Calculated properties

- AlN, Co_Al, charge -1, spin 3/2, about C3v symmetry, nucleus: N with 4 Al at 1.89 to 1.90 Å, 3.09 Å from the atom with the most spin: HSE06 a_iso(¹⁴N) 0.65 MHz, ¹⁴N anisotropic hyperfine constant b (A∥ = a + 2b) 0.30 MHz, ¹⁴N nuclear quadrupole coupling constant -0.02 MHz, net spin within the atom's Voronoi cell 0.009 electrons, spin-up minus spin-down s occupation in the atom's PAW sphere 0.001 electrons, l = 1 component of the spin population in the atom's PAW sphere 0.005 electrons
- h-BN, Be_B–C_B center, at the measured lattice, charge -1, spin 1/2, about Cs symmetry, nucleus: N with 1 C at 1.36 Å, 1 B at 1.41 Å and 1 Be at 1.56 Å, 1.36 Å from the atom with the most spin: DD-PBE0 on HSE06 geometries a_iso(¹⁴N) -7.10 MHz, ¹⁴N anisotropic hyperfine constant b (A∥ = a + 2b) 1.51 MHz, ¹⁴N nuclear quadrupole coupling constant -2.70 MHz, net spin within the atom's Voronoi cell 0.034 electrons